First-principles data

Crystal	Symmetry	System	Theory	Remark	Result
titanium tantalum nitride (TiTaN₂)	I4₁/amd, #141	Cd substitutional on Ti, chemically ordered alloy	r2SCAN	not checked against measurements	Cd impurity formation energy, referenced to bulk Cd and bulk Ti 5.12 eV
zirconium nitride	Fm-3m, #225	Sc substitutional on Zr	r2SCAN	not checked against measurements	Sc impurity formation energy, referenced to bulk Sc and bulk Zr -0.72 eV
IrSi	Pnma	P trapped at a vacancy of Si, P next to 6 Ir and 2 Si, including the vacancy's formation, P taken from P2 gas, removed Si referred to the pure element	r2SCAN	not checked against measurements	dissolution energy neglecting zero-point vibrations -0.65 eV; solution energy E_sol including zero-point energy -0.61 eV
vanadium nitride	P-6m2, #187	Fe substitutional on vanadium, element-rich limits at μi = μi(pure element) or where a vacancy formation energy reaches zero, other compounds neglected	RPBE on r2SCAN geometries	not checked against measurements	heat of solution of bulk iron at the V-rich limit 2.66 eV; heat of solution of bulk iron at the N-rich limit 0.71 eV
an extra Mo atom in amorphous As2Se3	-	charge +3, Fermi level at mid-gap, mean over cells' lowest sites	PBEsol on r2SCAN geometries	not checked against measurements; a learned potential made the glass; the guest binds to a flaw of the glass in some cells	solution energy relative to bulk Mo 1.05 eV; incorporation energy relative to an isolated Mo atom -6.07 eV
hafnium diboride	P6/mmm, #191	Be substitutional on B	r2SCAN	not checked against measurements; may not be converged with the cell's size	Be impurity formation energy, referenced to bulk Be and bulk B 0.71 eV
tantalum aluminum carbide (Ta₂AlC)	P6₃/mmc, #194	V_Ta–B complex, B next to 2 Al and 4 Ta, one Al atom moved from its own site to a site of Ta, including the vacancy's formation, B taken from α-rhombohedral B, removed Ta referred to the pure element	r2SCAN	not checked against measurements; a site further from the vacancy may bind it more	dissolution energy neglecting zero-point vibrations 4.21 eV
platinum dialuminide	Fm-3m, #225	Cd substitutional on Al	PBEsol on r2SCAN geometries	not checked against measurements	Cd impurity formation energy, referenced to bulk Cd and bulk Al 1.26 eV
Rh atom inserted into amorphous TiSi₂O₆	-	total charge -1, EF halfway between the band edges, sample mean over cells with the metal at each cell's lowest-energy site	DD-PBE0 on r2SCAN geometries	not checked against measurements; a learned potential made the glass	incorporation energy relative to an isolated Rh atom 0.31 eV
iron	Im-3m, #229	B at a vacancy trap site, FM state, 14-fold Fe coordination of B, including vacancy formation, μ(B) from α-rhombohedral B	RPBE	not checked against measurements	dissolution energy neglecting zero-point vibrations 0.65 eV
zirconium diboride	P6/mmm, #191	Pd substitutional on B, element-rich limits at μi = μi(pure element) or where a vacancy formation energy reaches zero, other compounds neglected	RPBE on r2SCAN geometries	not checked against measurements; may not be converged with the cell's size	heat of solution of bulk palladium at the Zr-rich limit 2.41 eV; heat of solution of bulk palladium at the B-rich limit 3.90 eV
Ag atom inserted into amorphous ZrSiO₄	-	total charge +1, EF halfway between the band edges, sample mean over cells with the metal at each cell's lowest-energy site	DD-PBE0 on r2SCAN geometries	not checked against measurements; a learned potential made the glass	incorporation energy relative to an isolated Ag atom -2.20 eV
tungsten carbide	P-6m2, #187	Pt substitutional on C, element-rich limits at μi = μi(pure element) or where a vacancy formation energy reaches zero, other compounds neglected	RPBE on r2SCAN geometries	not checked against measurements	heat of solution of bulk platinum at the W-rich limit 7.52 eV; heat of solution of bulk platinum at the C-rich limit 7.93 eV
an extra Ir atom in amorphous Sc2O3	-	charge +1, Fermi level at mid-gap, mean over cells' lowest sites	r2SCAN+rVV10 on r2SCAN geometries	not checked against measurements; a learned potential made the glass	solution energy relative to bulk Ir 2.68 eV; incorporation energy relative to an isolated Ir atom -4.89 eV
Rh atom inserted into amorphous Si₂N₂O	-	total charge +1, EF halfway between the band edges, sample mean over cells with the metal at each cell's lowest-energy site	PBEsol on r2SCAN geometries	not checked against measurements; a learned potential made the glass; the guest binds to a flaw of the glass in some cells; this method may prefer other sites	solution energy relative to bulk Rh 3.22 eV; incorporation energy relative to an isolated Rh atom -3.45 eV
Ni atom inserted into amorphous In₂O₃	-	total charge +3, EF halfway between the band edges, sample mean over cells with the metal at each cell's lowest-energy site	PBEsol on r2SCAN geometries	not checked against measurements; a learned potential made the glass	solution energy relative to bulk Ni -1.88 eV; incorporation energy relative to an isolated Ni atom -7.34 eV